Calculated properties

chlorinated (-111) surface of monoclinic HfO2 with terminal and bridging Cl coverages of 2.3 and 6.9 nm⁻², respectively, reaction Cl* + MoF6 → F* + MoF5Cl, 1.31 nm² cell by ωB97M-V//r2SCAN+rVV10 (remark: not checked against measurements; includes the strain of a crowded layer) → adsorbed-product state energy with respect to the isolated reactants -0.21 eV, ΔE_rxn (separated reactants → separated products) 0.19 eV, energy of desorption of the volatile product 0.40 eV
clean TiN(100), reaction [C4H9S]* + GaMe3 → Me* + [C4H9S]GaMe2 (GaMe3 = trimethylgallium) at a full inhibitor layer of butanethiol (bound by BuSH → C4H9S* + ½ H2; 5.6 per nm²), 1.78 nm² cell by rev-vdW-DF2//r2SCAN+rVV10 (remark: not checked against measurements; in the adsorbed product the ligand only bridges to the surface; the reference layer relaxed to a lower form) → adsorbed-product state energy with respect to the isolated reactants 1.47 eV
bare (0001) face of ruthenium, reaction [C6H9]* + RuO4 → [C6H9]O2RuO2* at a full inhibitor layer of 1-hexyne (bound by BuCCH → C6H9* + ½ H2; 6.3 per nm²), less one molecule per cell,, 1.57 nm² cell by optB88-vdW//r2SCAN+rVV10 (remark: not checked against measurements) → adsorbed-product state energy with respect to the isolated reactants -2.14 eV
a-SiO2 with a surface OH coverage of 4.1 per nm², reaction O-[C5H10F3Si]* + Ru(EtCp)2 → O-Ru(EtCp)* + [C5H10F3Si]EtCp (Ru(EtCp)2 = bis(ethylcyclopentadienyl)ruthenium) at a full inhibitor layer of (dimethylamino)dimethyl(3,3,3-trifluoropropyl)silane (bound by SiMe2(C2H4CF3)(NMe2) + H* → SiC5H10F3* + C2H7N; 2.1 per nm²), less one molecule per cell,, 1.45 nm² cell by rev-vdW-DF2//r2SCAN+rVV10 (remark: not checked against measurements; one patch of a glass that a learned potential made; the slab has a lower form) → adsorbed-product state energy with respect to the isolated reactants 2.03 eV
bare Cu(111), reaction [C6H6N]* + Ru(EtCp)(NC4H4) → EtCp* + [C6H6N]Ru(NC4H4) (Ru(EtCp)(NC4H4) = (ethylcyclopentadienyl)(pyrrolyl)ruthenium) at a full inhibitor layer of aniline (bound by aniline → C6H6N* + ½ H2; 5.4 per nm²), 1.48 nm² cell by rev-vdW-DF2//r2SCAN+rVV10 (remark: not checked against measurements; a surface atom is drawn up, over an unknown barrier) → ΔE_rxn (separated reactants → separated products) 4.09 eV